{"compound": "Al(CH₃)_ads on platinum (111)", "method": "rev-vdW-DF2", "shortest bond from adsorbate Al to surface Pt [Å]": 2.46, "Al-C bond length within the adsorbate [Å]": 1.95, "C-H bond length within the adsorbate [Å]": 1.10}